Simulation summary

[SevenNet-0 (machine-learned potential)] La3CuSnS7 (P6_3, #173): elastic tensor component C44 = 22.42 GPa, Poisson's ratio from the Hill-averaged bulk and shear moduli = 0.317, speed of sound (longitudinal, polycrystalline) = 3.957 km/s, polycrystalline shear wave velocity = 2.050 km/s, Debye temperature from elastic constants = 237.9 K
[DFT (PBEsol)] TaZn3 (P-6m2, #187): theoretical bandgap = 0.00 eV